{"compound": "rhombohedral Al4C3", "system": "-4.5% uniaxial strain along [1-100]", "method": "DD-r²SCANH", "calculated lowest direct bandgap [eV]": 2.988}